- monoclinic AlScGe2O7 (C2): GGA-PBEsol theoretical E_gap 3.94 eV
- trigonal HgCdSTe (P3m1): vdW-DF3-opt2 theoretical E_gap 0.00 eV
- trigonal Ge2Si3C3 (P3m1), under +3% shear between [11-20] and [1-100]: HSE06 theoretical E_gap 0.00 eV
- orthorhombic Y2S2Se (Immm): HSE06 theoretical E_gap 2.75 eV
- rhombohedral LaYBi2 (R-3m): HSE12 theoretical E_gap 0.00 eV
- HfSSe (P3m1), -4.5% biaxial strain in the (0001) plane, other dimensions held: evGW@r2SCAN theoretical E_gap 0.96 eV
- orthorhombic CdHg3ZnSe5 (Imm2): B3PW91 theoretical E_gap 0.74 eV
- Ca2Al2Se5 (P-3m1), +1.5% biaxial strain in the (0001) plane: WC theoretical E_gap 0.61 eV
- tetragonal BaCrNiAs2 (I-4m2): HSE06 (remark: doubtful) theoretical E_gap 0.00 eV
- TaW2Mo (Immm), at 8 GPa: HISS theoretical E_gap 0.00 eV
- rhombohedral InAl3Sb2As2 (R3m): HSE06 theoretical E_gap 0.92 eV
- tetragonal Hf3TiCN3 (P4/mmm), constrained to the Hf3ZrCN3 lattice: HISS theoretical E_gap 0.00 eV